An O atom (bonded to 1 In, 1 Ga and 1 Zn at 1.82 to 2.11 Å) in amorphous InGaZnO4 (defect-free, quenched sample 4) was studied in r2SCAN (remark: such values missed their lab check; a learned potential made the glass), where its quadrupole coupling C_Q of ¹⁷O equals 5.63 MHz and its field-gradient asymmetry η equals 0.61.